Calculated properties

Y<sub>3</sub>RhGa<sub>3</sub>Si<sub>2</sub> [P-62m, No. 189] was studied in r²SCAN, where its magnitude of the Ga quadrupole coupling constant equals 37.7 MHz, its max. NQR freq. (Ga) equals 19.0 MHz, its electric field gradient V<sub>zz</sub> at Si equals -4.23 ×10²¹ V/m² and its EFG asymmetry parameter η at the Si site equals 0.00.
Within r²SCAN, NaBH4 [P42/nmc] is found to have a magnitude of the B quadrupole coupling constant of 0.0055 MHz, a max. NQR freq. (B) of 0.0028 MHz, an electric field gradient V<sub>zz</sub> at H of 1.80 ×10²¹ V/m², an EFG asymmetry parameter η at the H site of 0.01, a magnitude of the H quadrupole coupling constant of 0.124 MHz and a max. NQR freq. (H) of 0.094 MHz.
Within r2SCAN+rVV10, K<sub>8</sub>CaTe<sub>6</sub> [I-42m, No. 121] is found to have a magnitude of the Ca quadrupole coupling constant of 2.46 MHz and a max. NQR freq. (Ca) of 0.528 MHz.
C<sub>12</sub>H<sub>12</sub>MnN<sub>10</sub>O<sub>2</sub> [P2<sub>1</sub>/c, No. 14] was studied in r2SCAN+rVV10, where its magnitude of the O quadrupole coupling constant equals 7.25 MHz and its max. NQR freq. (O) equals 1.98 MHz.
Within r2SCAN+rVV10, Ba2MgHfSe5 [Cmc21] is found to have a magnitude of the Hf quadrupole coupling constant of 1501 MHz and a max. NQR freq. (Hf) of 315 MHz.
Within r2SCAN+U, Ca2VO3 [P-3m1] is found to have a magnitude of the V quadrupole coupling constant of 1.29 MHz and a max. NQR freq. (V) of 0.276 MHz.
Within r2SCAN+U, AlTi<sub>2</sub>VO<sub>6</sub> [P1, No. 1] is found to have a magnitude of the V quadrupole coupling constant of 0.533 MHz and a max. NQR freq. (V) of 0.113 MHz.
SrGa2H2 [P-3m1] was studied in r²SCAN, where its magnitude of the Ga quadrupole coupling constant equals 19.3 MHz, its max. NQR freq. (Ga) equals 9.66 MHz, its electric field gradient V<sub>zz</sub> at H equals 0.59 ×10²¹ V/m², its EFG asymmetry parameter η at the H site equals 0.00, its magnitude of the H quadrupole coupling constant equals 0.041 MHz and its max. NQR freq. (H) equals 0.030 MHz.